formula & symmetry & system & theory & remark & E − E(FM start) [meV per Ni atom] \\
\hline
NiPd2Sc & P4/mmm & spins alternating (001) planes & DFT (r2SCAN) & doubtful: it includes the strain energy of another functional's geometry & 17.24 \\
Au2NiPd3 & P4/mmm & spins alternating (001) planes & BLYP & doubtful: it includes the strain energy of another functional's geometry & 8.03 \\